DFT results

non-crystalline SiO$_2$ with 4.1 surface OH groups per square nanometer, bis(ethylcyclopentadienyl)ruthenium adsorbed on a full inhibitor layer of HCOOH (bound by HCOOH + OH* → CHO2* + H2O; 4.1 per nm²), 1.45 nm² surface unit cell
functional: rev-vdW-DF2//r²SCAN+rVV10
remark: not checked against measurements; one patch of a glass that a learned potential made; the slab has a lower form
ΔE$_{ads}$ for the molecularly adsorbed state (negative = stable): -0.72 eV

Cu$_2$O(100) with 5.6 bridging OH/nm² (model of native copper oxide), MoOF4 adsorbed, 1.43 nm² surface unit cell
functional: rev-vdW-DF2//r²SCAN+rVV10
remark: not checked against measurements; an electron probably moves on adsorption
ΔE$_{ads}$ for the molecularly adsorbed state (negative = stable): -1.31 eV

amorphous Si3N4 with 4.3 NH2 and 4.3 NH per nm², TiBr4 adsorbed, 1.16 nm² cell
functional: HSE06-D3(BJ)//r²SCAN+rVV10
remark: not checked against measurements; includes a surface proton's move; one patch of a glass that a learned potential made; the slab has a lower form
ΔE$_{ads}$ for the molecularly adsorbed state (negative = stable): -2.26 eV

clean molybdenum (110) surface, TaCl5 adsorbed on a full inhibitor layer of aniline (bound by aniline → C6H6N* + ½ H2; 2.6 per nm²), 1.54 nm² surface unit cell
functional: rev-vdW-DF2//r²SCAN+rVV10
remark: not checked against measurements
ΔE$_{ads}$ for the molecularly adsorbed state (negative = stable): -0.87 eV

clean ruthenium (0001) surface, H2O adsorbed on a full inhibitor layer of butanethiol (bound by BuSH → C4H9S* + ½ H2; 5.7 per nm²), 1.57 nm² surface unit cell
functional: optB88-vdW//r²SCAN+rVV10
remark: r2SCAN+rVV10 missed its lab check on layers' densities and losses
ΔE$_{ads}$ for the molecularly adsorbed state (negative = stable): 0.00 eV

non-crystalline HfO$_2$ with 6.7 surface OH groups per square nanometer, H2O adsorbed on a full inhibitor layer of trichloro(propyl)silane (bound by Si(nPr)Cl3 + H* → SiC3H7Cl2* + HCl; 2.5 per nm²), 1.19 nm² surface unit cell
functional: rev-vdW-DF2//r²SCAN+rVV10
remark: r2SCAN+rVV10 missed its lab check on layers' densities and losses; one patch of a glass that a learned potential made
ΔE$_{ads}$ for the molecularly adsorbed state (negative = stable): -0.64 eV

clean RuO$_2$(110), aniline adsorbed, 1.18 nm² surface unit cell
functional: rev-vdW-DF2//r²SCAN+rVV10
remark: this method missed its lab check on desorption; its electronic state is in doubt; r2SCAN+rVV10's magnetism here may be an artefact
ΔE$_{ads}$ for the molecularly adsorbed state (negative = stable): -2.31 eV

clean tungsten (110) surface, pyrrole adsorbed, 1.13 nm² surface unit cell
functional: optB88-vdW//r²SCAN+rVV10
remark: not checked against measurements
ΔE$_{ads}$ for the molecularly adsorbed state (negative = stable): -2.19 eV

amorphous Al2O3 with 7.2 OH per nm², H2O adsorbed on a full inhibitor layer of acetic acid (bound by AcOH + OH* → C2H3O2* + H2O; 5.4 per nm²), 1.11 nm² cell
functional: HSE06-D3(BJ)//r²SCAN+rVV10
remark: r2SCAN+rVV10 missed its lab check on layers' densities and losses; one patch of a glass that a learned potential made; the slab has a lower form
ΔE$_{ads}$ for the molecularly adsorbed state (negative = stable): -0.89 eV

bare TiN(100), MoCl5 adsorbed on a full inhibitor layer of HCOOH (bound by HCOOH → CHO2* + ½ H2; 5.6 per nm²), less one molecule per cell,, 1.78 nm² cell
functional: rev-vdW-DF2//r²SCAN+rVV10
remark: not checked against measurements
ΔE$_{ads}$ for the molecularly adsorbed state (negative = stable): -2.09 eV

wurtzite CoO(0001) with 5.7 bridging OH per nm² (a model of native cobalt oxide), tricarbonyl(trimethylenemethane)ruthenium adsorbed on a full inhibitor layer of acetylacetone (enol) (bound by Hacac + OH* → C5H7O2* + H2O; 2.8 per nm²), 1.40 nm² surface unit cell
functional: r²SCAN+rVV10
remark: not checked against measurements
ΔE$_{ads}$ for the molecularly adsorbed state (negative = stable): -0.59 eV

clean copper (111) surface, tetrakis(dimethylamido)zirconium adsorbed on a full inhibitor layer of butanethiol (bound by BuSH → C4H9S* + ½ H2; 6.1 per nm²), less one molecule per cell,, 1.48 nm² surface unit cell
functional: optB88-vdW//r²SCAN+rVV10
remark: not checked against measurements
ΔE$_{ads}$ for the molecularly adsorbed state (negative = stable): -0.91 eV

amorphous Ta2O5 with 4.7 OH per nm², H2O adsorbed on a full inhibitor layer of butanethiol (bound by BuSH + OH* → C4H9S* + H2O; 3.1 per nm²), 1.27 nm² cell
functional: rev-vdW-DF2//r²SCAN+rVV10
remark: r2SCAN+rVV10 missed its lab check on layers' densities and losses; one patch of a glass that a learned potential made; the slab has a lower form
ΔE$_{ads}$ for the molecularly adsorbed state (negative = stable): -0.76 eV

hydroxylated m-ZrO$_2$($\bar{1}$11) slab carrying 4.5 bridging OH per nm², HfCl4 adsorbed on a full inhibitor layer of (dimethylamino)trimethylsilane (bound by SiMe3(NMe2) + H* → SiC3H9* + C2H7N; 3.0 per nm²), less one molecule per cell,, 1.33 nm² surface unit cell
functional: ωB97M-V//r²SCAN+rVV10
remark: not checked against measurements; includes a rearrangement of the surface
ΔE$_{ads}$ for the molecularly adsorbed state (negative = stable): -2.60 eV

model native oxide of W: a-WO$_3$, 4.1 OH nm⁻², tetrakis(dimethylamido)hafnium adsorbed, 1.46 nm² surface unit cell
functional: r²SCAN+rVV10
remark: not checked against measurements; one patch of a glass that a learned potential made
ΔE$_{ads}$ for the molecularly adsorbed state (negative = stable): -1.95 eV

H-terminated Ge(100)-(2×1), one H per surface dimer atom, SiH2Cl2 adsorbed, 1.28 nm² surface unit cell
functional: rev-vdW-DF2//r²SCAN+rVV10
remark: not checked against measurements
ΔE$_{ads}$ for the molecularly adsorbed state (negative = stable): -0.25 eV

pristine C54-TiSi$_2$(001), (dimethylamino)trimethylsilane adsorbed, 1.57 nm² surface unit cell
functional: RPBE//r²SCAN+rVV10
remark: not checked against measurements; includes a rearrangement of the surface; the slab has a lower form
ΔE$_{ads}$ for the molecularly adsorbed state (negative = stable): 0.46 eV